Calculated properties

We ran DFT (r2SCAN) on the (110) surface plane of Zr$_{2}$N (I4$_{1}$/amd) (7.9 Å film) and found that its density of states within about 0.2 eV of the Fermi energy is 0.734 states/eV per atom. When MoLuO$_{4}$ (C2/c) is calculated with vdW-DF, the density of states within about 0.4 eV of the Fermi energy is 0.272 states/eV per atom, the degree of spin polarisation around E$_{F}$ is 81.35 % and the largest atomic spin magnetic moment is 0.760 μ_B. When a sheet of BiSBr (P21/m) (5 layers) is calculated with rVV10, the energy of cleavage is 0.31 J m⁻². When Zn substituting for Nb in KNbO3 (Pm) (1 in 8) is calculated with hybrid DFT (HSE06) (remark: doubtful: the moment doesn't fit the electron count, so bands are partly filled on this k-mesh), the theoretical largest eigenvalue gap in the neighborhood of the Fermi level is 2.322 eV, the theoretical gap between the highest occupied and lowest unoccupied levels is 0.000 eV, the total spin magnetic moment of the cell is 2 μ_B and the largest atomic spin magnetic moment is 0.362 μ_B.